In experiments on CrF3 (R-3c), the density is 3.8 g/cm³ (288 to 298 K). Within r²SCAN+U, CrF3 in R-3c is found to have a mass per unit volume of 3.90 g/cc and an energy above the convex hull of competing phases of -209 meV per atom.

Within DFT-r2SCAN, Pd2CuH2 in I4/mmm is found to have a mass per unit volume of 9.66 g/cc, an energy above the convex hull of competing phases of 37 meV per atom, an E_coh per atom of 3.42 eV atom⁻¹ and a density of states at the Fermi level of 0.17 per eV per atom.

Within r²SCAN+rVV10, Janus SnSeS is found to have a mass per unit volume of 5.15 g/cc, an energy above the convex hull of competing phases of 14 meV per atom and an E_coh per atom of 3.55 eV atom⁻¹.

Within r²SCAN+rVV10, Tl2Zr3Te6 in C2/m is found to have a mass per unit volume of 6.78 g/cc, an energy above the convex hull of competing phases of 20 meV per atom, an E_coh per atom of 4.26 eV atom⁻¹ and a density of states at the Fermi level of 0.45 per eV per atom.

SrIr2Zn9 in I4_1/amd was studied in DFT-r2SCAN, where its mass per unit volume equals 9.10 g/cc, its energy above the convex hull of competing phases equals -5 meV per atom, its E_coh per atom equals 2.73 eV atom⁻¹ and its density of states at the Fermi level equals 0.37 per eV per atom.

Cd3ZnSe4 in I-42m was studied in r²SCAN+rVV10, where its mass per unit volume equals 5.57 g/cc, its energy above the convex hull of competing phases equals 4 meV per atom and its E_coh per atom equals 2.80 eV atom⁻¹.

Within DFT-r2SCAN, KAlTe2 in I4/mcm is found to have a mass per unit volume of 4.07 g/cc, an energy above the convex hull of competing phases of -68 meV per atom and an E_coh per atom of 3.21 eV atom⁻¹.

Within r²SCAN+rVV10, Cs2PbTe3 in Pnma is found to have a mass per unit volume of 5.53 g/cc, an energy above the convex hull of competing phases of 53 meV per atom and an E_coh per atom of 2.87 eV atom⁻¹.